Q: What does r2SCAN give for tetragonal BaMg2Ge2 in I4/mmm, no. 139?
A: The electrons per atom (filled shells, Ba 5p) is 6.0, the band centre from the Fermi level (filled shells, Ba 5p) is -14.00 eV, the electrons per atom (filled shells, Ge 4s) is 1.7, the band centre from the Fermi level (filled shells, Ge 4s) is -8.59 eV, the electrons per atom (filled shells, Ge 4p) is 4.0 and the band centre from the Fermi level (filled shells, Ge 4p) is -2.38 eV.

Task: estimate the r2SCAN result for Ni3In2Sn in P6/mmm.
Answer: electrons per atom (filled shells, Ni 3d) 8.9, band centre from the Fermi level (filled shells, Ni 3d) -1.98 eV, electrons per atom (filled shells, In 5s) 1.2, band centre from the Fermi level (filled shells, In 5s) -6.09 eV, electrons per atom (filled shells, In 5p) 2.3 and band centre from the Fermi level (filled shells, In 5p) -3.63 eV

Q: What does r2SCAN give for monoclinic Pd8BBi2 in C2/m, no. 12?
A: The electrons per atom (filled shells, Bi 6p) is 3.1 and the band centre from the Fermi level (filled shells, Bi 6p) is -3.89 eV.

Q: What does r2SCAN+rVV10 give for Sr3EuCl8 in I4/mmm?
A: The electrons per atom (filled shells, Eu 5d) is 0.8, the band centre from the valence band top (filled shells, Eu 5d) is -5.82 eV, the electrons per atom (filled shells, Eu 4f) is 7.0, the band centre from the valence band top (filled shells, Eu 4f) is -0.09 eV, the electrons per atom (filled shells, Cl 3p) is 5.7 and the band centre from the valence band top (filled shells, Cl 3p) is -5.39 eV.

Q: What does r2SCAN+rVV10 give for C6H8Cl2N2O2Zn in Pc?
A: The electrons per atom (filled shells, N 2p) is 3.0, the band centre from the valence band top (filled shells, N 2p) is -5.63 eV, the electrons per atom (filled shells, H 1s) is 0.6, the band centre from the valence band top (filled shells, H 1s) is -5.46 eV, the electrons per atom (filled shells, Zn 3d) is 10 and the band centre from the valence band top (filled shells, Zn 3d) is -4.43 eV.

Task: estimate the r2SCAN result for La(SO4)Cl in P21/c.
Answer: electrons per atom (filled shells, La 5d) 1.1, band centre from the valence band top (filled shells, La 5d) -3.18 eV, electrons per atom (filled shells, La 4f) 0.2, band centre from the valence band top (filled shells, La 4f) -1.87 eV, electrons per atom (filled shells, S 3p) 1.2 and band centre from the valence band top (filled shells, S 3p) -6.24 eV

Q: What does r2SCAN give for CaRu2Ge2 in Fddd?
A: The electrons per atom (filled shells, Ru 4d) is 7.6, the band centre from the Fermi level (filled shells, Ru 4d) is -2.12 eV, the electrons per atom (filled shells, Ge 4s) is 1.4, the band centre from the Fermi level (filled shells, Ge 4s) is -8.90 eV, the electrons per atom (filled shells, Ge 4p) is 2.8 and the band centre from the Fermi level (filled shells, Ge 4p) is -3.16 eV.

Q: What does r2SCAN give for tetragonal MnRuIr2 in P4/mmm, no. 123?
A: The electrons per atom (filled shells, Mn 3d) is 5.6, the band centre from the Fermi level (filled shells, Mn 3d) is -2.98 eV, the electrons per atom (filled shells, Ru 4d) is 7.2, the band centre from the Fermi level (filled shells, Ru 4d) is -3.17 eV, the electrons per atom (filled shells, Ir 5d) is 7.9 and the band centre from the Fermi level (filled shells, Ir 5d) is -3.61 eV.